First-principles data

PET-OMat-S+D3(BJ) (machine-learned potential) predicts that a neutral Hf vacancy in HfSnSSe3 (P3m1) (24-atom cell, from the pure elements) has a formation energy E_f of 6.99 eV.

SevenNet-0 (machine-learned potential) predicts that a neutral O vacancy (site 3 of 4) in LuScSi2O7 (C2) (33-atom cell, from the pure elements) has a formation energy E_f of 5.75 eV.

MACE-MPA-0 (machine-learned potential) predicts that neutral Au(i) in tetragonal RbLaAu4O8 (I-4, tetragonal) (28-atom simulation cell, with respect to the elemental phases) has a formation energy E_f of 2.95 eV.

GGA-PBE predicts that neutral V(Si) (site 3 of 3) in monoclinic Pd2Ni2GeSi3 (Pm, monoclinic) (32-atom simulation cell, with respect to the elemental phases) has a formation energy E_f of 1.08 eV.

GGA-PBEsol gives neutral S(Se) in tetragonal Cd2SSe (P4/mmm, tetragonal) (32-atom simulation cell, with respect to the elemental phases) a formation energy E_f of -0.21 eV.

PET-OMat-S (machine-learned potential) gives neutral V(Ag) (site 1 of 3) in hexagonal Au3Ag5 (P-6m2, hexagonal) (Ag-rich limit, 24-atom supercell) a formation energy E_f of 0.71 eV.

GGA-PBEsol gives neutral In(i) in monoclinic Y2Sc3InN6 (Cm, monoclinic) (24-atom simulation cell, with respect to the elemental phases) a formation energy E_f of 9.89 eV.

GGA-PBE gives neutral In(i) in trigonal GaIn2AsSb2 (P3m1, trigonal) (24-atom simulation cell, with respect to the elemental phases) a formation energy E_f of 1.24 eV.